DFT results

| Compound | System | Functional | Remark | Result |
|---|---|---|---|---|
| bare Si(100), with buckled dimers (p(2×2)) | band of the umbrella of CH3 bonded to Si (3 modes per cell) at the reacting site after the step SiMe3Cl → SiMe3* + Cl*, 1.2 nm² cell | r2SCAN+rVV10 | not checked against measurements; this method's intensities are noisy on Si and Ge, and weak ones by twofold or more; the product may have lower forms | infrared intensity (per cell, field normal to the surface) 7.2 km/mol |
| Q³ α-cristobalite SiO2(101) surface (4.9 SiOH nm⁻²) | band of the scissor of SiH2 bonded to two O (one mode per cell) at the reacting site after the step O-SiH3* + H2O → O-SiH2(OH)* + H2 (earlier: SiH3(NiPr2) binds at O-H and loses NiPr2 as HNiPr2), 1.6 nm² cell | DFT-PBEsol | not checked against measurements; the product may have lower forms; rough, from few k-points | infrared intensity (per cell, summed over both in-plane directions) 40 km/mol |